Tl3PuF7 (Cm); r2SCAN+U; calculated band gap: 2.1 eV
K4Nb2O7 (C2/m); HSE; calculated band gap: 5.5 eV
Ir6Sb3SiSr (P-6m2); r²SCAN; calculated band gap: 0.0 eV
AmFr2O3 (Cmc2_1); HSE; calculated band gap: 2.0 eV